Computed values

Q: What does PBEsol give for the band of the Si-O stretch of OH bonded to Si (mixed with the motion of the slab's own bonds; symmetric Si-O stretch of OH bonded to Si; 4 modes per cell) at the reacting site before the step O-H* + HfCl4 → O-HfCl3* + HCl on amorphous SiO2 with 4.1 OH per nm² (1.5 nm² cell) (remark: one small patch, and a learned potential made the glass)?
A: The average length of the stretching bonds is 1.628 angstrom.

Q: What does rev-vdW-DF2 give for the band of the Ge-Si stretch of SiH3 bonded to Ge (one mode per cell) at the reacting site after the step SiH3CH3(g) → SiH3* + CH3* (at neighbouring atoms of two dimers in one row (bare Ge and bare Ge)) on otherwise H-terminated Si(001)-2×1 (in-plane cell area of 2.4 nm²) (remark: the product may have lower forms)?
A: The average length of the stretching bonds is 2.390 angstrom.